1. MnFe2Al3 in Cmmm, at 8 GPa: DFT (PBEsol) N(E) within ~0.2 eV of EF 0.904 states/eV per atom, spin polarisation of the electronic states near the Fermi level -65.00 %, maximum spin magnetic moment on a single atom 2.143 μB, magnetocrystalline anisotropy energy (MAE, easy axis positive) -0.013 meV/atom, K_MCA (> 0 for an easy axis) -0.187 MJ/m³, orbital contribution to the magnetic moment of the most magnetic element 0.033 μB
2. Sc2AsSb in P63/mmc: DFT (PBEsol) volume 22 Å³/atom
3. LaY5Bi6 in C2/m, -0.8% uniaxial strain along [100]: r2SCAN meta-GGA N(E) within ~0.4 eV of EF 0.124 states/eV per atom, E(ε) − E(0) 0.508 meV/atom, uniaxial stress (tension positive) -0.592 GPa
4. BiNiRhSbSr in P4/nmm, #129: MACE-MPA-0 (machine-learned potential) volume 23 Å³/atom
5. CrNbO₃ (chromium niobium oxide) in R3̄, #148: DFT (PBEsol) density 6.173 g cm⁻³, mean nearest-neighbour (NN) spacing 1.977 Å, lattice parameter along the a axis 4.979 Å, length of lattice vector c 14.50 Å, average of the 3 shortest interatomic distances from the Cr site 1.953 Å
6. SrCaIrGaO6 in Cm, -1% uniaxial strain along [001]: r2SCAN meta-GGA (remark: doubtful: two programs disagree under PBEsol) N(E) within ~0.2 eV of EF 0.357 states/eV per atom, spin polarisation of the electronic states near the Fermi level -98.56 %
7. Ca₇Bi₃O₂ (calcium bismuth oxide) in I4/mmm, #139: DFT (PBEsol) (remark: without LO-TO splitting) highest phonon wavenumber at q = 0 (without LO–TO splitting) 316 cm⁻¹
8. N in P63/mmc, at 1.5 GPa: r²SCAN+D3(BJ) conduction-band effective mass 1.37 mₑ
9. ordered MgSb₀.₅As₁.₅ in Cmc2₁, #36: WC theoretical minimum direct band gap 0.612 eV
10. Rh₃Ni intermetallic in R3̄m, #166: DFT-LDA E_f 0.0 eV atom⁻¹
11. PS₂SbSe₂ in P1, #1: DFT (PBEsol) (remark: doubtful) ⟨ε∞⟩ 10.31, long-wavelength index of refraction (isotropic average) 3.211
12. Ba₂GaAgO₄ (barium gallium silver oxide) in P4/mmm, #123: mBJ directionally averaged hole effective mass (harmonic mean) 0.850 mₑ